Calculated properties

With LAK on r2SCAN geometries, we obtain for an O atom (bonded to 2 In, 1 Ga and 1 Zn; 2.99 Å from the defect) at an O vacancy holding one H (charge -1; as H on metal; the missing O was bonded to 1 In, 1 Ga and 1 Zn; nearest metals Ga at 1.4 Å, In at 1.7 Å, Zn at 2.2 Å, Zn at 3.3 Å and In at 3.5 Å) in amorphous InGaZnO₄ (a-InGaZnO₄) (remark: such values missed their lab check; a learned potential made the glass; metals trap two of the electrons, and in HSE06 such forms are almost never as stable as charge +1) a quadrupole coupling C_Q of ¹⁷O of -1.25 MHz.